Computed values

At the r2SCAN+U+rVV10 level, MnKBr3 in Pnma shows a K root mean square displacement (1D RMSD) at 298 K of 0.160 Å, a Mn root mean square displacement (1D RMSD) at 298 K of 0.132 Å and a Br root mean square displacement (1D RMSD) at 298 K of 0.133 Å.
According to r2SCAN+rVV10, In3ScY2Se6 in C2/m has an Y root mean square displacement (1D RMSD) at 298 K of 0.102 Å, a Sc root mean square displacement (1D RMSD) at 298 K of 0.102 Å, an In root mean square displacement (1D RMSD) at 298 K of 0.187 Å and a Se root mean square displacement (1D RMSD) at 298 K of 0.106 Å.
At the r2SCAN level, Ru3Mo in P63/mmc shows a Mo root mean square displacement (1D RMSD) at 298 K of 0.058 Å and a Ru root mean square displacement (1D RMSD) at 298 K of 0.053 Å.
At the r2SCAN+U level, MnLaO4 in I41/amd shows a La root mean square displacement (1D RMSD) at 298 K of 0.085 Å, a Mn root mean square displacement (1D RMSD) at 298 K of 0.082 Å and an O root mean square displacement (1D RMSD) at 298 K of 0.111 Å.
At the r2SCAN+U level, VMgO2 in Fd-3m shows a Mg root mean square displacement (1D RMSD) at 298 K of 0.064 Å, a V root mean square displacement (1D RMSD) at 298 K of 0.057 Å and an O root mean square displacement (1D RMSD) at 298 K of 0.065 Å.
According to r2SCAN+U, Ca2CoNbO6 in P21/c has a Ca root mean square displacement (1D RMSD) at 298 K of 0.081 Å, a Co root mean square displacement (1D RMSD) at 298 K of 0.049 Å, a Nb root mean square displacement (1D RMSD) at 298 K of 0.053 Å and an O root mean square displacement (1D RMSD) at 298 K of 0.074 Å.
At the r2SCAN level, BaSc2(P2O7)2 in P-1 shows a Ba root mean square displacement (1D RMSD) at 298 K of 0.121 Å, a Sc root mean square displacement (1D RMSD) at 298 K of 0.075 Å, a P root mean square displacement (1D RMSD) at 298 K of 0.076 Å and an O root mean square displacement (1D RMSD) at 298 K of 0.099 Å.
According to r2SCAN+U, AgFe3S2O14H6 in R-3m has an Ag root mean square displacement (1D RMSD) at 298 K of 0.187 Å, a Fe root mean square displacement (1D RMSD) at 298 K of 0.082 Å, a H root mean square displacement (1D RMSD) at 298 K of 0.158 Å, a S root mean square displacement (1D RMSD) at 298 K of 0.082 Å and an O root mean square displacement (1D RMSD) at 298 K of 0.106 Å.
At the r2SCAN level, Ca4MgSi2N6 in Fddd shows a Ca root mean square displacement (1D RMSD) at 298 K of 0.091 Å, a Mg root mean square displacement (1D RMSD) at 298 K of 0.089 Å, a Si root mean square displacement (1D RMSD) at 298 K of 0.065 Å and a N root mean square displacement (1D RMSD) at 298 K of 0.083 Å.
According to r2SCAN+rVV10, TcFr2Cl6 in Fm-3m has a Fr root mean square displacement (1D RMSD) at 298 K of 0.152 Å, a Tc root mean square displacement (1D RMSD) at 298 K of 0.131 Å and a Cl root mean square displacement (1D RMSD) at 298 K of 0.154 Å.
At the r2SCAN+rVV10 level, Sb4Se3 in R-3m shows a Sb root mean square displacement (1D RMSD) at 298 K of 0.134 Å and a Se root mean square displacement (1D RMSD) at 298 K of 0.114 Å.
According to r2SCAN, MnSc2S4 in Fd-3m has a Mn root mean square displacement (1D RMSD) at 298 K of 0.097 Å, a Sc root mean square displacement (1D RMSD) at 298 K of 0.093 Å and a S root mean square displacement (1D RMSD) at 298 K of 0.092 Å.
According to r2SCAN+rVV10, ZnCa2SbAs in P21/m has a Ca root mean square displacement (1D RMSD) at 298 K of 0.122 Å, a Zn root mean square displacement (1D RMSD) at 298 K of 0.125 Å, a Sb root mean square displacement (1D RMSD) at 298 K of 0.114 Å and an As root mean square displacement (1D RMSD) at 298 K of 0.109 Å.
According to r2SCAN+U, orthorhombic perovskite TiNdO3 has a Nd root mean square displacement (1D RMSD) at 298 K of 0.071 Å, a Ti root mean square displacement (1D RMSD) at 298 K of 0.061 Å and an O root mean square displacement (1D RMSD) at 298 K of 0.081 Å.
At the r2SCAN+rVV10 level, UO2(O2)·4H2O in C2/c shows a U root mean square displacement (1D RMSD) at 298 K of 0.109 Å, an O root mean square displacement (1D RMSD) at 298 K of 0.147 Å and a H root mean square displacement (1D RMSD) at 298 K of 0.190 Å.
According to r2SCAN, FeSi-type MnSi has a Mn root mean square displacement (1D RMSD) at 298 K of 0.060 Å and a Si root mean square displacement (1D RMSD) at 298 K of 0.070 Å.
At the r2SCAN+rVV10 level, BaP3 in C2/m shows a Ba root mean square displacement (1D RMSD) at 298 K of 0.104 Å and a P root mean square displacement (1D RMSD) at 298 K of 0.101 Å.
At the r2SCAN level, ScCuSe2 in C2/m shows a Cu root mean square displacement (1D RMSD) at 298 K of 0.115 Å, a Sc root mean square displacement (1D RMSD) at 298 K of 0.094 Å and a Se root mean square displacement (1D RMSD) at 298 K of 0.089 Å.
At the r2SCAN level, BiGeSbO6 in P-31c shows a Bi root mean square displacement (1D RMSD) at 298 K of 0.077 Å, a Ge root mean square displacement (1D RMSD) at 298 K of 0.062 Å, a Sb root mean square displacement (1D RMSD) at 298 K of 0.059 Å and an O root mean square displacement (1D RMSD) at 298 K of 0.080 Å.
At the r2SCAN level, PtNa2Se2 in Cmc21 shows a Na root mean square displacement (1D RMSD) at 298 K of 0.157 Å, a Pt root mean square displacement (1D RMSD) at 298 K of 0.097 Å and a Se root mean square displacement (1D RMSD) at 298 K of 0.108 Å.
At the r2SCAN level, Cs3AlGe2O7 in C2/c shows a Cs root mean square displacement (1D RMSD) at 298 K of 0.143 Å, an Al root mean square displacement (1D RMSD) at 298 K of 0.101 Å, a Ge root mean square displacement (1D RMSD) at 298 K of 0.100 Å and an O root mean square displacement (1D RMSD) at 298 K of 0.131 Å.
At the r2SCAN+U level, VTiLa2O6 in P21/c shows a La root mean square displacement (1D RMSD) at 298 K of 0.074 Å, a Ti root mean square displacement (1D RMSD) at 298 K of 0.061 Å, a V root mean square displacement (1D RMSD) at 298 K of 0.058 Å and an O root mean square displacement (1D RMSD) at 298 K of 0.083 Å.
According to r2SCAN, AcOBr in P4/nmm has an Ac root mean square displacement (1D RMSD) at 298 K of 0.079 Å, an O root mean square displacement (1D RMSD) at 298 K of 0.090 Å and a Br root mean square displacement (1D RMSD) at 298 K of 0.110 Å.
At the r2SCAN level, rock-salt MgS in Fm-3m shows a Mg root mean square displacement (1D RMSD) at 298 K of 0.094 Å and a S root mean square displacement (1D RMSD) at 298 K of 0.080 Å.